DFT results

* Al2YScO6 in P4/mmm: DFT (PBEsol) density 4.868 g/cm³, mean distance to the nearest neighbour 1.966 Å, lattice constant a 3.645 Å, lattice constant c 7.287 Å, mean distance from the Sc site to its 12 nearest neighbours 2.563 Å